{"formula": "Dy2O3", "sg": "Ia-3", "xc": "PBE0", "remark": "4f moments left out", "total magnetic moment per atom [μ_B/atom]": 0.00}
{"formula": "MgB4", "sg": "Pnma", "xc": "r2SCAN+rVV10", "total magnetic moment per atom [μ_B/atom]": 0.00}
{"formula": "Bi2 Nb2 O9 Sr1", "sg": "No. 36", "xc": "HSE06", "total magnetic moment per atom [μ_B/atom]": 0.00}
{"formula": "Ba1 O12 Sn4 Sr3", "sg": "No. 6", "xc": "r2SCAN", "total magnetic moment per atom [μ_B/atom]": 0.00}